Calculated properties

hydroxylated m-HfO$_{2}$(001) (7.6 μ-OH per nm²), band of the Hf-Cl stretch of Cl bonded to Hf (one mode per cell) at the reacting site after the step O-H* + (O)2HfCl2* → (O)3HfCl* + HCl (earlier: HfCl4 binds at O-H and loses Cl as HCl, then the grafted group loses Cl as HCl to another O-H; one surface proton had also moved), A$_{cell}$ = 1.1 nm²
functional: r²SCAN+rVV10
remark: not checked against measurements; the product may have lower forms
I$_{IR}$ per cell (E ⊥ surface): 23 km/mol

diffusion of Si along the Cu(111)–β-Si$_{3}$N$_{4}$(0001) coincidence boundary, periodic interface cell with 9:1 surface cells, 0° between the lattices, Si$_{3}$N$_{4}$ strain -0.3% × -0.3%
functional: DFT (r2SCAN)
remark: this method missed its lab check; an idealized interface
segregation energy relative to the most stable site in bulk Cu (negative = favourable): -0.28 eV

α-cristobalite SiO$_{2}$(101) with a surface F concentration of 4.9 × 10¹⁴ atoms/cm², etch step (*O)3SiF + H(g) → (*O)2SiF• + *OH (H• breaking the Si-O back bond, from the O side), 1.63 nm² slab model
functional: r²SCAN+rVV10
O-H distance at the transition state (a bond that the reaction forms): 1.22 Å
scissile Si–O bond length in the transition structure: 1.98 Å
lower-bound value of the transition structure's imaginary frequency: 922 1/cm

BSG (Si$_{30}$B$_{8}$O$_{72}$, B:Si = 4:15), one CO2 molecule
functional: r²SCAN on r²SCAN+rVV10 geometries
remark: not checked against measurements; the glass is a bond-switching model
median activation energy of permeability for 5 model cells (peak of the lowest-barrier path across the glass, gas-phase reference): 1.06 eV

the reaction Cu(hfac)(vtms)(g) + 1/2 H2(g) → Cu(s) + Hhfac(g) + vtms(g), Hhfac: hexafluoroacetylacetone (enol), hfac: hexafluoroacetylacetonate, vtms: vinyltrimethylsilane, SiC5H12
functional: ωB97M(2) with measured sublimation enthalpies
remark: the same calculation in ωB97M-V missed its lab check
heat of reaction at 298 K (ΔH): 0.39 eV

Bi_4 on a bare (110)-oriented rutile TiO$_{2}$ substrate, unreacted with the surface
functional: DFT-PBEsol
remark: the same calculation in r2SCAN+rVV10 missed its lab check; depends on the slab's thickness
E(heaped or upright) − E(flat-lying): -0.96 eV

exit-channel complex of the protolysis ScHCl$_{2}$(g) + H$_{2}$(g) → ScH$_{2}$Cl(g) + HCl(g), calculated as a singlet
functional: ωB97X-D3(BJ)
H-Cl internuclear distance for the bond formed in going from reactants to products: 1.30 Å
Mayer bond order of the H–Cl bond formed in the reaction: 0.89

parallel-plate capacitor of wurtzite-type Al$_{0.67}$Sc$_{0.33}$N(0001) with both Mo(110) plates grounded, 8 cation planes thick, ordered alloy with zigzag chains of the rarer cation, bcc Mo strained to fit the film, single domain, with 1/3 F added for each outermost cation at its top interface, polarized away from the top interface
functional: r²SCAN+rVV10
remark: the same calculation in HSE06 missed its lab check; an interface reacted
electron injection barrier at the electrode from which the polarization points away: 1.09 eV
electron SBH at the interface on the head side of the polarization vector: 1.39 eV
φ$_{Bp}$ at the interface where P points from the electrode into the film: 2.16 eV
φ$_{Bp}$ at the interface where P points from the film into the electrode: 1.86 eV

CH$_{2}$N(ads) → HCN(ads) + H(ads) on Al/Cu-terminated η2-CuAl(001) in the b < c < a axis setting
functional: rev-vdW-DF2
remark: this method missed its lab check
E$_{TS}$ − E$_{IS}$, with the adsorbed reactant as initial state: 1.25 eV

an interstitial O2 molecule in amorphous In-Ga oxide (In:Ga = 3:1), at a site beside a void where it rests at charge 0 as a triplet O2 molecule, with O bonded to In at 2.36 Å, and O bonded to In at 2.50 Å, Fermi level at the conduction band minimum, against O2 gas
functional: DFT (r2SCAN)
remark: a learned potential made the glass; not checked against measurements, and a related check on crystals missed; without dispersion; one site in one model; includes a lasting rearrangement of the glass
E^f (q = -1): 0.23 eV
E^f (q = -2): 0.00 eV

solid Re(Me)4O, C2/c phase, molecular solid, 2 formula units in each primitive cell
functional: r²SCAN+rVV10//rev-vdW-DF2
remark: the same calculation in rev-vdW-DF2 missed its lab check on differences between like compounds
static sublimation energy without vibrational contributions: 78.9 kJ/mol
subl. enthalpy (298 K): 73.0 kJ/mol

the reaction Mo(CH2CHCH2)4* + H* → Mo(CH2CHCH2)3* + CH3CHCH2* on Mo(110) precovered with 11.4 H per nm², 1.75 nm² cell
functional: rev-vdW-DF2
remark: this method missed its lab check on clean surfaces' barriers; the barrier may be too high, as the path starts above the reactants' lowest state; an earlier saddle may be higher; the clean surface's cell may differ in width; the clean surface's value is doubtful
difference in gas-referenced transition-state energy between the covered and clean surfaces (covered − clean): 1.47 eV